Computed values

RPBE ΔSCF on r2SCAN+rVV10 geometries predicts that a Ge atom (in GeH; bonded to H, and to 4 Ta of the surface) of reacted GeH4 (split into GeH (on Ta) and 3 × H (on Ta)) on bare Ta(110) (coverage 0.81 per nm²) (remark: its lab check passed, but had no case like this; a 3p hole stands in for the 3d one; other products may be lower) has a Ge 3d5/2 binding energy (referenced to the Fermi level, calibrated to one measured line) of 28.25 eV.
r2SCAN ΔSCF on r2SCAN+rVV10 geometries predicts that a surface Ge atom (bonded to 3 Ge, and to N of the adsorbate; 0.6 Å below the adsorbate-free surface's top heavy atom; one of 2 alike) beside intact adsorbed HfCp(NMe2)3 on unpassivated germanium (100) in the p(2×2) tilted-dimer structure (adsorbate coverage of 0.78 per nm²) (remark: its lab check passed, but had no case like this; partly dissociated, with a bond stretched by over 18%; a 3p hole stands in for the 3d one) has a Ge 3d5/2 core ionization energy (relative to the vacuum level of the surface with no adsorbate, calibrated using one experimental peak) of 34.10 eV, a Ge 3d5/2 binding energy shift relative to the substrate peak of 0.30 eV, an initial-state term of ΔE<sub>B</sub>(Ge 3d5/2) relative to the substrate line of 0.23 eV and a screening component of the substrate-referenced germanium 3d5/2 binding-energy shift of 0.07 eV.
PBEsol ΔSCF on r2SCAN+rVV10 geometries predicts that a surface Ge atom (bonded to Si and 2 Ge, and to O of the adsorbate; 0.6 Å below the adsorbate-free surface's top heavy atom) beside intact adsorbed O2 on pristine Si<sub>0.5</sub>Ge<sub>0.5</sub>(100) with buckled dimers in a p(2×2) arrangement (adsorbate coverage of 0.82 per nm²) (remark: one random arrangement of the alloy; a 3p hole stands in for the 3d one; at best metastable, as a reacted form is lower) has a Ge 3d5/2 core ionization energy (relative to the vacuum level of the surface with no adsorbate, calibrated using one experimental peak) of 34.27 eV and a Ge 3d5/2 binding energy shift relative to the substrate peak of 0.35 eV.